Simulation summary

[r2SCAN+U] Y5Mo2O12 [Pmn21]: first-order pressure coefficient of the electronic gap = -12.2 meV/GPa, computed ∂Eg/∂(ln V) = 1.96 eV, computed dE_g^dir/d ln V = 1.64 eV, logarithmic derivative of the magnetic moment with respect to volume = 4.73, B = 160 GPa
[r²SCAN] rhombohedral Ba6Pt2Se [R3, #146]: E_form = -0.94 eV per atom